Q: What does rev-vdW-DF2 give for the reaction CH2CNH* → CH2CN* + H* on Al/Cu-terminated η2-CuAl(001) (axes b < c < a)?
A: The d(N–H) at the transition state for the bond being cleaved is 1.69 Å, the magnitude of the imaginary vibrational wavenumber at the saddle point, slab kept rigid is 562 1/cm, the net adsorbate charge at the transition state from Bader analysis is -1.89 e and the ZPE(TS) − ZPE(reactant state) is -0.21 eV.